We ran r²SCAN on defect chalcopyrite Ga2CdSe4 and found that its energy of formation is -0.75 eV/atom.
We ran HSE on Al4B6O15 (R3) and found that its calculated band gap is 7.76 eV.
When Ga4Co8Fe3Sc (R-3m) is calculated with r²SCAN, the volume is 11.8 Å³/atom.
We ran r²SCAN on HgAg2GeSe2S2 (C2) and found that its energy of formation is -0.27 eV/atom.
When IrMn3La2Si4 (P-4m2) is calculated with r²SCAN, the bulk modulus is 102 GPa.
When a HgNi2Tm6(100) slab (Immm) (NSP calculation) is calculated with r²SCAN, the surface energy is 1.18 J/m2.
When CsS3Br2 (P-1) is calculated with r2SCAN+rVV10, the calculated band gap is 2.06 eV.
When MoWZr (Imma) is calculated with r²SCAN, the energy given off on taking up solid S is 3.35 eV per S atom and the mass that the first step takes up as S is 8.6 %.
We ran r²SCAN on Ti2MnS6 (P-3m1) and found that its volume is 19.9 Å³/atom.
When an ordered FeGa0.5Al0.5(101) slab (Pmmm) is calculated with r²SCAN, the surface energy is 1.49 J/m2.
We ran r2SCAN+rVV10 on B2 CdCa and found that its net moment is 0.00 μB/atom.
We ran r²SCAN on the (001) surface of Rb2Mg2S3 (C2/m) and found that its ionization energy is 3.32 eV.
When Ru3Sr2O8 (C2/m) is calculated with r²SCAN, the density is 5.60 g/cm³, the energy above competing phases is 39 meV/atom and the cohesive energy is 5.29 eV/atom.
When Ti3SnO8 (P2) is calculated with HSE06, with r2SCAN's spin-orbit correction, the calculated band gap in the cell is 4.00 eV.
We ran rev-vdW-DF2 on B4COCl6 (Pnma) and found that its net moment is 0.00 μB/atom.
When PtC8S4F12 (P21/c) is calculated with G₀W₀@r2SCAN (with r2SCAN's spin-orbit coupling added), the calculated least direct gap by G0W0 with spin-orbit coupling is 2.82 eV and the calculated excess of the least direct gap over the band gap by G0W0 with spin-orbit coupling is 0.01 eV.
When a Mo2Zr Laves phase(331) slab is calculated with r²SCAN, the work function is 3.67 eV.
When V5Li3O8 (R-3m) is calculated with r²SCAN, the bulk modulus is 156 GPa.
When VAlO3 (R-3) is calculated with r2SCAN+U (remark: the magnetic order is undecided), the largest atomic moment is 1.49 μB and the magnetisation is 0.00 T.
When η-Co2Mo4C is calculated with GGA-PBEsol, the density is 9.82 g/cm³, the energy above competing phases is 10 meV/atom and the states at Fermi level is 1.02 per eV per atom.
We ran r2SCAN+U on MnCeBa2O5 (Imma) and found that its largest atomic moment is 3.86 μB, its magnetisation is 0.00 T and its lead of parallel spins over the best other order is -58 meV per magnetic atom.
When RuNa4O4 (I4/m) is calculated with r²SCAN, the shear modulus is 31 GPa and the Young's modulus is 78 GPa.
When Ca4NH5 (P-3m1) is calculated with AFQMC on cohesion (against r2SCAN+rVV10), the correction by AFQMC to the cohesive energy is -0.27 eV per atom.
We ran r²SCAN on Cd7Zr (Fm-3m) and found that its volume is 21.6 Å³/atom.